DFT results

Crystal; Space group; System; Method; Remark; Mean Fermi velocity [×10⁵ m/s]
Hf₂Rh; Fd3̄m, cubic; r2SCAN-optimized geometry; r²SCAN; -; 2.33
NbBe2; Fd-3m; r2SCAN structure; r2SCAN with spin–orbit coupling; -; 3.33
SrPtAs; P63/mmc; r2SCAN structure; r2SCAN with spin–orbit coupling; -; 7.05
Rb₅Cd₂Tl₁₁; Amm2, orthorhombic; DFT-r2SCAN optimised structure, a0 < c0 < b0; r2SCAN with spin–orbit coupling; -; 4.09
Mg5Tl2; Ibam; r2SCAN structure, axes c < a < b; r2SCAN with spin–orbit coupling; -; 8.11
BaRu₃Sn₆; Cmcm, orthorhombic; r²SCAN geometry, c < a < b setting; LAK; -; 4.27
Hf₂Cd; I4/mmm, tetragonal; r2SCAN-optimized geometry; HSE06; -; 5.25
BaGaGe; P6₃/mmc, hexagonal; r2SCAN-optimized geometry; r²SCAN; -; 4.92
LuIrSi; Pnma; r2SCAN structure, axes b < a < c; LAK; -; 3.87
Nb₃Si; I4̄, tetragonal; r2SCAN-optimized geometry; r2SCAN with spin–orbit coupling; -; 1.72
orthorhombic tantalum nickel selenide; -; structure optimized with r2SCAN, axes chosen so that c > b > a; HSE06; "without dispersion, so weakly bound layers or chains may lie too far apart; its Fermi surface is small, so slight doping could change this greatly"; 3.30
E-phase TiNiSi; -; r2SCAN-relaxed structure, b < a < c; HSE06; -; 3.27
rock-salt scandium arsenide; -; r2SCAN-optimized geometry; r²SCAN; -; 7.22
Lu3Ir2Ge3; Cmcm; r2SCAN structure, axes a < b < c; r²SCAN; -; 5.08
Zr₃Al₃C₅; P6₃/mmc, hexagonal; r2SCAN-optimized geometry; HSE06; -; 9.31
TaRhP; Pnma, orthorhombic; r2SCAN-relaxed structure, b < a < c; LAK; -; 3.38
Ti₂Cu; I4/mmm, tetragonal; r2SCAN-optimized geometry; PBEsol; -; 3.99
YPd₂Al; P6₃/mmc, hexagonal; r2SCAN-optimized geometry; PBEsol; -; 6.01
La₃Nb₂N₆; I4/mmm, tetragonal; r2SCAN-optimized geometry; PBEsol; -; 5.25
rock-salt hafnium mononitride; Fm3̄m, cubic; r2SCAN-optimized geometry; r2SCAN with spin–orbit coupling; -; 11.7
MoAl₁₂; Im3̄, cubic; r2SCAN-optimized geometry; r²SCAN; -; 6.25
Pd2Ga; Pnma; r2SCAN structure, axes b < a < c; r²SCAN; -; 6.22
HfSb2; Pnnm; r2SCAN structure, axes c < a < b; r²SCAN; -; 4.20
CaPdSi; P2₁/c, monoclinic; r2SCAN-relaxed structure, b < a < c; r2SCAN with spin–orbit coupling; -; 4.45
LiZrSe₂; P3̄m1, trigonal; r2SCAN-optimized geometry; LAK; the lattice has imaginary phonons at 295 K in one or more functionals; 5.81
Hf₃Te₂; I4/mmm, tetragonal; r2SCAN-optimized geometry; LAK; without dispersion, so weakly bound layers or chains may lie too far apart; 5.25
A15 Mo3Al; Pm-3n; r2SCAN structure; LAK; -; 5.17
TaRhTe₄; Pmn2₁, orthorhombic; structure optimized with r2SCAN, axes chosen so that c > b > a; r2SCAN with spin–orbit coupling; "without dispersion, so weakly bound layers or chains may lie too far apart; its Fermi surface is small, so slight doping could change this greatly"; 2.05
K2SrIn7; Cmcm; r2SCAN structure, axes a < b < c; LAK; -; 5.91
LiSnS2; R-3m; r2SCAN structure; HSE06; the lattice has imaginary phonons at 295 K in one or more functionals; 5.79
tetraberyllium boride; P4/nmm, tetragonal; r2SCAN-optimized geometry; LAK; -; 12.6
Au₂PbP₂; Cmcm, orthorhombic; DFT-r2SCAN optimised structure, a0 < c0 < b0; LAK; -; 8.07